- cadmium sulfite (#14): r2SCAN meta-GGA net magnetic moment μ 0.00 μB/atom
- Pb2PtTeO6 (#146): r2SCAN+rVV10 volume per atom 13.8 Å3/atom
- Pt4Sn6Bi3Sb3 (#146): r2SCAN meta-GGA E_form -0.32 eV atom⁻¹
- vanadium(III) phosphate (#31): r2SCAN+rVV10 crystal density 3.95 g cm⁻³, energy above the lowest-energy combination of other phases 60 meV per atom, E_coh 5.85 eV atom⁻¹
- Cr2Mn2Ge2C (#139): r2SCAN+rVV10 theoretical band gap Eg 0.00 eV
- NbTeI3 (P2/c): HSE06 hybrid DFT theoretical minimum vertical gap between the valence and conduction bands 1.27 eV
- BaSr2Sb4 (Cmmm): r2SCAN meta-GGA net magnetic moment μ 0.00 μB/atom
- Ca2Pd3Ge (#166): r2SCAN meta-GGA volume per atom 18.7 Å3/atom